Simulation summary

r2SCANh predicts that Li2BeSiO4 in I-42m has a formation enthalpy of -2.77 eV per atom.
r²SCAN predicts that Zr2NiPd in Amm2 has a formation enthalpy of -0.54 eV per atom.
r²SCAN gives TlAu(NO2)2 in P-1 a formation enthalpy of -0.29 eV per atom.
r2SCAN+rVV10 gives RbMn2ScTe4 in Cmme a formation enthalpy of -0.87 eV per atom.
r2SCAN+rVV10 gives Pd2OCl2 in I4_1/amd a formation enthalpy of -0.63 eV per atom.
GGA-PBE gives ZnBe2Cl6 in Fdd2 a formation enthalpy of -1.37 eV per atom.
r²SCAN gives RbCdHfTaO6 in P2_1/m a formation enthalpy of -2.75 eV per atom.
r²SCAN predicts that Fe3Ge2Sb in P6/mmm has a formation enthalpy of 0.01 eV per atom.
GGA-PBE predicts that MnGeTe2 in R-3m has a formation enthalpy of -0.05 eV per atom.
rev-vdW-DF2 predicts that Pt2TeCl4 in Pm has a formation enthalpy of -0.46 eV per atom.
r²SCAN predicts that Na4NiO4 in P-42_1c has a formation enthalpy of -1.30 eV per atom.
r²SCAN predicts that AgAu3Sn in P21/m (no spin) has a formation enthalpy of -0.04 eV per atom.
r2SCAN+rVV10 gives NaSbS2 in Fdd2 a formation enthalpy of -0.80 eV per atom.
GGA-PBE predicts that K2NaTiF6 in Fm-3m has a formation enthalpy of -3.06 eV per atom.
r2SCAN+rVV10 gives CsTl2BiBr6 in P2_1/c a formation enthalpy of -1.12 eV per atom.
r2SCAN+U predicts that Fr3CoO3(O2) in Ima2 has a formation enthalpy of -1.18 eV per atom.
r²SCAN gives LiYPdGe2 in I-4m2 a formation enthalpy of -0.80 eV per atom.
r²SCAN gives NaBeP in Pnma a formation enthalpy of -0.46 eV per atom.
r²SCAN predicts that LaSiBO5 stillwellite in P3_1 has a formation enthalpy of -3.25 eV per atom.
r2SCAN+U gives Li2CoO3 in C2/c a formation enthalpy of -1.68 eV per atom.
r2SCAN+U gives CaCrF5 in C2/c a formation enthalpy of -3.56 eV per atom.
r2SCAN+rVV10 gives β-PtBr2 in R-3 a formation enthalpy of -0.26 eV per atom. In experiments on PtBr2 (phase not stated), the formation enthalpy is -80 kJ/mol (298 K).
r2SCAN+rVV10 gives Cs2TcI5 in P4/mmm a formation enthalpy of -0.97 eV per atom.
r2SCAN+rVV10 gives LaAuO2(SeO4) in C2/m a formation enthalpy of -1.47 eV per atom.